DFT results

When O-deficient site (V_O) with 2 H added, close to the a-HfO2/a-InGaZn4O7 interface (in the amorphous InGaZn4O7, 6.7 Å away from interface 1) is calculated with hybrid DFT (HSE06) (remark: one site in one model; the passivant doesn't stay bonded at the defect), the net spin moment (charge state +4) is 0.00 μB.

We ran hybrid DFT (HSE06) on an O vacancy with added N near the interface of amorphous HfO2 on amorphous In3GaZn2O8 (2.9 Å into the amorphous In3GaZn2O8 from interface 1) (remark: one site in one model) and found that its net spin moment (charge state 0) is 1 μB, its length of the N atom's shortest bond, to Ga (charge state 0) is 1.969 Å, its intrinsic atomic orbital (IAO) charge of the N atom (charge state 0) is -0.66 e and its largest Hirshfeld spin of one atom, on N (charge state 0) is 0.73 μB.

We ran hybrid DFT (HSE06) on a near-interface H_i at the GaAs(001)/pseudomorphic Al0.25Ga0.75As interface (5.6 Å into the Al0.25Ga0.75As from interface 1, bonded to 1 As + 1 Ga at charge +1, bonded to 1 Al at charge -1) (remark: one site in one model) and found that its net spin moment (charge state 0) is 1 μB, its length of the H atom's shortest bond, to Ga (charge state 0) is 1.672 Å, its intrinsic atomic orbital (IAO) charge of the H atom (charge state 0) is -0.07 e and its largest Hirshfeld spin of one atom, on As (charge state 0) is 0.32 μB.

When near-interfacial oxygen vacancy in the SiO2/Si(111) system (a-SiO2 side, 2.2 Å from interface 2, site with 2 Si nearest neighbors) is calculated with hybrid DFT (HSE06) (remark: one site in one model), the net spin moment (charge state +2) is 0.00 μB and the shortest distance across the vacancy, Si-Si (charge state +2) is 4.82 Å.

We ran hybrid DFT (HSE06) on O-deficient site (V_O) with 2 F added, close to the a-SiO2/a-InGaZnO4 interface (in the amorphous InGaZnO4, 3.1 Å away from interface 2) (remark: one site in one model) and found that its net spin moment (charge state 0) is 0.00 μB.

We ran hybrid DFT (HSE06) on an O vacancy near the interface of orthorhombic Hf0.5Zr0.5O2(100) on amorphous SiO2 (0.3 Å into the orthorhombic Hf0.5Zr0.5O2 from interface 1, at a site bonded to 1 Hf + 1 Si + 1 Zr) (remark: one site in one model) and found that its net spin moment (charge state -1) is 1 μB, its shortest distance across the vacancy, Si-Hf (charge state -1) is 2.72 Å and its largest Hirshfeld spin of one atom, on Si (charge state -1) is 0.37 μB.

When Te adatom on free-standing monolayer 2H-MoTe2 is calculated with hybrid DFT (HSE06) (remark: may be a broken-symmetry spin state; such sites, shapes and spins missed their lab check), the net spin moment (charge -1) is 1 μB.

We ran hybrid DFT (HSE06) on S-substitutional Se in freestanding ML GaS (remark: such sites, shapes and spins missed their lab check) and found that its net spin moment (charge -2) is 0.0 μB, its distance from the Se atom to its nearest neighbour, Ga (charge -2) is 2.45 Å and its Bader charge of the Se atom (charge -2) is -0.78 e.

When Cl added to a threefold-coordinated C atom (bonded to three Si) near the interface of SiO2 with the polar surfaces of 4H-SiC (in the 4H-SiC, 0.9 Å away from interface 2 with SiO2, C face (000-1)) is calculated with hybrid DFT (HSE06) (remark: one site in one model), the net spin moment (charge state 0) is 0.00 μB, the length of the Cl atom's shortest bond, to C (charge state 0) is 1.791 Å and the intrinsic atomic orbital (IAO) charge of the Cl atom (charge state 0) is 0.03 e.

When Se-site Zr in free-standing 1T-ZrSe2 single layer is calculated with hybrid DFT (HSE06) (remark: the same atoms are lower as another defect; such sites, shapes and spins missed their lab check), the net spin moment (charge +1) is 1 μB, the net spin moment (charge -1) is 1 μB and the net spin moment (charge -2) is 0.0 μB.

When an O vacancy decorated with NH near the interface of amorphous HfO2 on amorphous In2O3 (in the amorphous HfO2, 5.4 Å away from interface 1) is calculated with hybrid DFT (HSE06) (remark: one site in one model; the passivant doesn't stay bonded at the defect), the net spin moment (charge state +2) is 0.00 μB.

We ran hybrid DFT (HSE06) on extra O atom at an interstitial site near the amorphous HfO2/amorphous SiO2 interface (1.8 Å into the amorphous HfO2 from interface 2, bonded to 4 Hf at charge +2, bonded to 2 Hf + 1 Si at charge -2) (remark: one site in one model; the defect moves or rebonds away from this site; its depth differs with its charge) and found that its net spin moment (charge state -2) is 0.00 μB, its length of the O atom's shortest bond, to Si (charge state -2) is 1.617 Å and its intrinsic atomic orbital (IAO) charge of the O atom (charge state -2) is -0.88 e.

We ran hybrid DFT (HSE06) on an O vacancy near the interface of SiO2 on Si3N4 (0.4 Å into the amorphous Si3N4 from interface 2, at a site bonded to 2 Si) (remark: one site in one model) and found that its net spin moment (charge state 0) is 0.00 μB and its shortest distance across the vacancy, Si-Si (charge state 0) is 2.65 Å.

When Se_W in free-standing monolayer 2H-WSe2 under 4% biaxial tensile strain is calculated with hybrid DFT (HSE06) (remark: such sites, shapes and spins missed their lab check), the net spin moment (charge +1) is 1 μB, the net spin moment (charge 0) is 0.0 μB and the net spin moment (charge -1) is 1 μB.

When Al atom adsorbed on the surface of a freestanding 1T-PtS2 monolayer is calculated with hybrid DFT (HSE06) (remark: the same atoms are lower as another defect; such sites, shapes and spins missed their lab check), the net spin moment (charge -1) is 0.0 μB, the distance from the Al atom to its nearest neighbour, S (charge -1) is 2.19 Å, the height of the Al atom above the sheet's outer atomic plane (charge -1) is 0.36 Å and the Bader charge of the Al atom (charge -1) is 2.24 e.

We ran hybrid DFT (HSE06) on a Si vacancy near the heterointerface of Si0.5Ge0.5 coherently grown on Si(001) (3.5 Å into Si0.5Ge0.5 from interface no. 1, site having 2 Ge and 2 Si atoms as bonding partners) (remark: one site in one model) and found that its net spin moment (charge state -2) is 0.00 μB and its shortest distance across the vacancy, Si-Si (charge state -2) is 2.61 Å.